First-principles data

| Compound | Symmetry | Theory | Colour CIELAB (L*) | Colour CIELAB (a*) | Colour CIELAB (b*) | Colour CIELAB (C*) |
|---|---|---|---|---|---|---|
| Y₄P₃Se | I4/mmm | DFT-r2SCAN | 61 | -1 | -4 | 4 |